Relaxed structures from a DFT study of the aqueous cleavage of the Ga-O bond of Ga(OH)2(H2O)-OSn(OH)3 (a cluster model of an oxide of In, Ga, Zn or Sn, such as IGZO or ITO) by HF2⁻; 3 further explicit waters

They can include metastable forms and fragments. Learned potentials proposed many of the starting structures.

An intermediate (2 F, 1 Ga, 14 H, 10 O and 1 Sn atoms, charge -1, singlet), relaxed in B3LYP-D4 in a continuum of water:
28
pbc="F F F"
O 0.792 -2.277 0.97
Sn 0.847 -1.293 -0.874
O 1.957 0.199 0.09
O 0.842 -0.001 -2.509
O -0.937 -0.32 -0.181
Ga -1.497 0.599 1.449
O -0.839 -1.033 2.517
O 0.373 1.424 1.605
O -0.49 -2.604 -1.733
F -3.226 -0.111 1.255
F -1.93 1.541 3.006
O -1.966 2.216 0.238
O -0.394 2.3 -1.897
O 2.508 -2.369 -1.445
H 1.68 -2.368 1.346
H 2.336 0.81 -0.561
H 0.406 -0.418 -3.268
H -0.149 -1.555 1.957
H 0.708 1.394 2.514
H -0.002 -3.312 -2.179
H 1.078 0.952 1.004
H -1.894 3.072 0.689
H -1.717 -0.704 -0.609
H -0.406 -0.807 3.355
H -1.352 2.264 -0.561
H 0.318 2.951 -1.809
H 0.065 1.437 -2.121
H 2.889 -1.986 -2.25

An intermediate (2 F, 1 Ga, 14 H, 10 O and 1 Sn atoms, charge -1, singlet), relaxed in B3LYP-D4 in a continuum of water:
28
pbc="F F F"
O -0.21 1.386 2.41
Sn 1.269 0.112 1.332
O 2.408 1.781 1.03
O 2.147 -0.431 3.096
O 0.235 0.763 -0.393
Ga -0.787 -0.051 -1.87
O 0.906 -1.26 -2.151
O -2.345 1.157 -1.227
O -0.16 -1.353 1.605
F -0.1 1.302 -3.003
F -2.334 1.632 1.225
O -1.796 -0.934 -3.198
O -1.507 -1.47 -0.545
O 2.308 -1.136 0.051
H 0.133 2.277 2.586
H 3.143 1.826 1.661
H 2.927 0.113 3.288
H 1.476 -1.294 -1.31
H -3.214 0.786 -1.445
H -0.715 -1.173 2.378
H -2.346 1.34 -0.216
H -1.635 -0.509 -4.053
H 0.549 1.634 -0.679
H 0.685 -2.176 -2.377
H -1.441 -2.367 -0.909
H -1.005 -1.477 0.35
H -1.116 1.505 1.894
H 2.527 -1.983 0.469
